GGA-PBEsol predicts that the (100) surface of Pt2Ni5 (space group C2/m) (7.9 Å film) has a N(E) within ~0.2 eV of E_F of 1.583 states/eV per atom, a DOS spin polarization near E_F of -68.03 % and a maximum local spin moment of 0.846 μB.

HSE gives the (10-11) rhombohedral AlFe3Ge surface (space group R-3m) (4.2 Å film) a N(E) within ~0.2 eV of E_F of 0.280 states/eV per atom, a DOS spin polarization near E_F of 27.66 % and a maximum local spin moment of 2.897 μB.